DFT results

ordered Sc3Ga0.25Al0.75 in P4/mmm, tetragonal, neutral interstitial Sc (Sc_i), supercell size: 32 atoms, reference: pure elements
functional: optPBE-vdW
remark: doubtful: it includes the strain energy of another functional's geometry
defect formation energy: 3.3 eV

Sr2Au4AgGa3 in C222, neutral Ag-on-Au antisite (site 1 of 3), 30-atom cell, from the pure elements
functional: r2SCAN
defect formation energy: 0.6 eV

La2BiO5 in C2, neutral La vacancy (site 3 of 4), 32-atom cell, from the pure elements
functional: r2SCAN+D3(BJ)-ATM
remark: doubtful: it includes the strain energy of another functional's geometry
defect formation energy: 12.3 eV

GeSi12C3 in P1, triclinic, neutral vacant Si site (Va_Si) (site 6 of 12), supercell size: 32 atoms, reference: pure elements
functional: HSE06
remark: doubtful: it includes the strain energy of another functional's geometry
defect formation energy: 1.8 eV

Ni5Co3 in Pmm2, orthorhombic, neutral vacant Ni site (Va_Ni) (site 2 of 5), in the cobalt-rich limit, using a cell of 32 atoms
functional: r2SCAN
defect formation energy: 1.5 eV

CaAu2GaGe in P4/nmm, neutral Ge vacancy, 30-atom cell, from the pure elements
functional: HSE06
remark: doubtful: it includes the strain energy of another functional's geometry
defect formation energy: 1.0 eV

ordered W0.5Mo4.5Ge3 in C2, monoclinic, neutral interstitial N atom (N_i), supercell size: 32 atoms, reference: pure elements
functional: PET-OMAD-S (machine-learned potential)
defect formation energy: 1.0 eV

GaAlB2P4 in Cm, neutral P-on-Ga antisite, 32-atom cell, from the pure elements
functional: vdW-DF3-opt1
remark: doubtful: it includes the strain energy of another functional's geometry
defect formation energy: 1.9 eV

La2S3 in C2/m, monoclinic, neutral interstitial S (S_i), in the lanthanum-rich limit, using a cell of 30 atoms
functional: r2SCAN
defect formation energy: 4.3 eV

Ru2NbZr in P4/mmm, tetragonal, neutral Nb-on-Ru antisite (Nb_Ru), supercell size: 32 atoms, reference: pure elements
functional: r2SCAN
defect formation energy: 0.0 eV

NiRh2Mg in I-4m2, tetragonal, neutral interstitial N atom (N_i), supercell size: 32 atoms, reference: pure elements
functional: MACE-MPA-0 (machine-learned potential)
defect formation energy: 0.1 eV

PdLiH in P4/mmm, tetragonal, neutral vacant H site (Va_H), supercell size: 48 atoms, reference: pure elements
functional: SevenNet-0 (machine-learned potential)
defect formation energy: 0.0 eV

ZrSnSe4, neutral Se vacancy (site 2 of 3) in a sheet, 36-atom cell, from the pure elements
functional: TM
remark: doubtful: it includes the strain energy of another functional's geometry
defect formation energy: 2.4 eV

AlGa2P2As in P3m1, trigonal, neutral vacant Al site (Va_Al) (next to 1 As and 3 P), supercell size: 36 atoms, reference: pure elements
functional: HSE06
remark: doubtful: it includes the strain energy of another functional's geometry
defect formation energy: 5.6 eV

Cu2Pd9Co in P4/mmm, tetragonal, neutral interstitial H atom (H_i), supercell size: 48 atoms, reference: pure elements
functional: N12
remark: not the ground state; doubtful: it includes the strain energy of another functional's geometry
defect formation energy: -0.1 eV

SnSi3C in Cm, monoclinic, neutral vacant Sn site (Va_Sn) (4-fold site), supercell size: 30 atoms, reference: pure elements
functional: TM
remark: doubtful: it includes the strain energy of another functional's geometry
defect formation energy: -0.2 eV